CHC(C)C* → CCC* + CH* on Ru(10-15) | rev-vdW-DF2 | C-C distance in the transition state (breaking bond) 2.02 Å | magnitude of the transition state's imaginary frequency (rigid slab) 366 cm-1 | net Bader charge on the adsorbate in the transition state -1.44 e | zero-point correction to the forward barrier -0.06 eV